Calculated properties

- MnFe4CoSi4 (Cm): PBE theoretical density 6.97 g/cc, E_hull (compound itself excluded from the hull) 19 meV per atom, cohesive energy per atom 5.12 eV/atom, electronic DOS g(EF) 0.41 per eV per atom
- Rb3K5Be8O12 (R3): r²SCAN+rVV10 theoretical density 3.17 g/cc, E_hull (compound itself excluded from the hull) 13 meV per atom, cohesive energy per atom 4.91 eV/atom
- orthorhombic ScSeI (#59): r²SCAN+rVV10 theoretical density 4.51 g/cc, cohesive energy per atom 4.53 eV/atom
- cubic barium stannate (#221): r²SCAN+rVV10 theoretical density 7.23 g/cc, E_hull (compound itself excluded from the hull) -41 meV per atom, cohesive energy per atom 5.41 eV/atom; vs experiment: density 7.24 g/cm³
- monoclinic RbK2As7 (#9): r2SCAN theoretical density 3.40 g/cc, cohesive energy per atom 2.71 eV/atom
- tetragonal Cs2SrI6 (#128): PBE theoretical density 3.27 g/cc, E_hull (compound itself excluded from the hull) 205 meV per atom, cohesive energy per atom 2.32 eV/atom
- cubic sodium iodide (#225): r²SCAN+rVV10 theoretical density 3.80 g/cc, E_hull (compound itself excluded from the hull) -795 meV per atom, cohesive energy per atom 2.77 eV/atom; vs experiment: density 3.67 g/cm³, cohesive energy 120.2 kcal/mol
- rhombohedral TlBiCd3Te5 (#160): r²SCAN+rVV10 theoretical density 6.57 g/cc, cohesive energy per atom 2.55 eV/atom
- trigonal strontium iodide (#164): vdW-DF3-opt2 theoretical density 4.26 g/cc, E_hull (compound itself excluded from the hull) 15 meV per atom; vs experiment: SrI2 (Pbca): density 4549 kg/m³ (298 K)
- tetragonal Ta5Ge3 (#140): r2SCAN theoretical density 14.12 g/cc, cohesive energy per atom 6.85 eV/atom, electronic DOS g(EF) 0.38 per eV per atom
- triclinic Pd(AsF6)2 (#2): r²SCAN+rVV10 theoretical density 4.38 g/cc, E_hull (compound itself excluded from the hull) -52 meV per atom, cohesive energy per atom 3.55 eV/atom
- rhombohedral Ca2CoOsO6 (#148): r²SCAN+rVV10 theoretical density 6.27 g/cc, cohesive energy per atom 5.64 eV/atom, electronic DOS g(EF) 0.515 per eV per atom